Computed values

At the HSE06 on r2SCAN+rVV10 geometries level, an α-In2Se3-type monolayer of Al2Se3 in its polar form (4-coordinated metal at the bottom, 6-coordinated metal on top, out-of-plane field D/ε0, positive up, clamped ions) (remark: not checked against measurements) shows a calculated band gap at -2 V/nm of 2.463 eV, a calculated band gap at 0 V/nm of 2.385 eV and a calculated band gap at 2 V/nm of 2.303 eV.